Calculated properties

InGaZnO4 in the amorphous phase, O atom (bonded to 1 Ga and 3 Zn; to 1 In, 1 Ga and 2 Zn without the defect; 2.46 Å from the defect) at interstitial H (charge -1; as a hydroxyl; nearest metals Zn at 2.3 Å, Ga at 2.4 Å, Zn at 2.6 Å, Ga at 2.7 Å and Zn at 2.7 Å) by LAK on r2SCAN geometries (remark: such values missed their lab check; a learned potential made the glass; the structure isn't a minimum in HSE06; it may ionize in a larger cell; metals trap two of the electrons, and in HSE06 such forms are almost never as stable as charge +1; includes a lasting rearrangement of the glass) → oxygen-17 quadrupolar coupling C_Q -3.22 MHz
amorphous In-Ga-Zn oxide (In:Ga:Zn = 1:3:2), O atom (bonded to 2 Ga and 2 Zn; 3.96 Å from the defect) at an O vacancy (charge 0; the missing O was bonded to 1 In, 1 Ga and 2 Zn; nearest metals Ga at 1.5 Å, Zn at 1.5 Å, Zn at 2.3 Å, In at 2.7 Å and Ga at 3.4 Å) by r²SCAN (remark: such values missed their lab check; a learned potential made the glass) → oxygen-17 quadrupolar coupling C_Q 1.35 MHz, electric-field-gradient (EFG) asymmetry η 0.82